Pb3O4 (space group P42/mbc) by DD-r2SCANH with spin-orbit coupling -> energy by which the lowest direct gap exceeds the band gap with the DD-r2SCANH functional 0.05 eV
Zr7W2Ge2C8 (space group P63/mmc) by LDA -> shear modulus 147 GPa, tensile modulus 365 GPa
CaHgSn(0001) surface (space group P6₃mc) by r²SCAN -> surface formation energy 0.72 J/m2
Zr₂VW₂ReO₁₆ (space group P1̄) by r2SCAN+rVV10 -> volumetric mass density 6.30 g/cm³, E_compound − E_competing phases 84 meV/atom, E_coh per atom 6.50 eV/atom
ordered CaSe₀.₅S₀.₅ (space group P3m1) by r2SCAN+rVV10 -> bulk modulus B 58 GPa
KSnP (space group P6₃mc) by r2SCAN+rVV10 -> total magnetic moment per atom 0.00 μB per atom
MgMnZn₄Sn₆Sb₃As₉ (space group P1) by r2SCAN+rVV10 (remark: the magnetic order is undecided) -> highest magnetic moment on any atom 4.14 Bohr magnetons, saturation magnetic polarisation Js 0.09 T
HfSnO₄ (space group P2/c) by r2SCAN+rVV10 -> bulk modulus B 199 GPa
TaFeCo (space group Imma), (100) surface by r²SCAN -> surface formation energy 2.95 J/m2
Mo₅O₂S₈ (space group Cmcm) by HSE06 -> calculated energy band gap 1.58 eV
Lu₃CuS₅ (space group P2/m) by r2SCAN+rVV10 -> volume 21.7 Å^3/atom
Cu₅CdSi₈O₂₀(OH)₄ (space group P1̄) by r2SCAN+U+rVV10 -> shear modulus 31 GPa, tensile modulus 79 GPa
Na₇Mg₈CdOF₂₃ (space group Pm) by r2SCAN+rVV10 -> volume 11.0 Å^3/atom
Ti₃Au₂N₂ (space group R3̄m) by r²SCAN -> volumetric mass density 10.43 g/cm³, E_coh per atom 5.59 eV/atom, density of states at the Fermi level 0.509 per eV per atom
ZnSBr₂ (space group P2) by r²SCAN -> calculated energy band gap 3.15 eV
TcCu₄₉Ge₆ (space group Pm) by r²SCAN -> volume 11.9 Å^3/atom
gadolinium titanium niobate (space group P2₁/c) by HSE06 -> formation energy from the elements -3.22 eV/atom
Y₂Ti₂Si₂O₁₁ (space group P2₁/c) by r²SCAN -> calculated energy band gap 2.47 eV
AgHg(BF₄)F₆ (space group R3̄) by r2SCAN+rVV10 -> shear modulus 9 GPa, tensile modulus 24 GPa
YPd₄HgCd(171) surface (space group Cmmm) by LDA -> work function 4.58 eV
Mo₅OsGaSi(001) surface (space group P4mm) by r²SCAN (remark: on the Si side of (001), with the saddle 0.81 eV below the gas) -> r2SCAN H₂O(g) dissociative chemisorption barrier 0.00 eV
Rb₂HgH₄ (space group Fddd) by r2SCANh -> calculated energy band gap 3.47 eV
CsSc₂Zr₄N₇(0001) surface (space group P6̄m2) by r2SCAN+rVV10 -> work function 2.09 eV
W2Te3Se (space group P63/mmc) by HSE06 -> calculated energy band gap 1.23 eV